First-principles data

| compound | space group | theory | remark | enthalpy of mixing ΔH_mix from the R-3 end members GaAlS3 and GaInS3 [meV per atom] |
|---|---|---|---|---|
| Ga2AlInS6 | R3 | DFT-r2SCAN | doubtful: it includes the strain energy of another functional's geometry | 14.97 |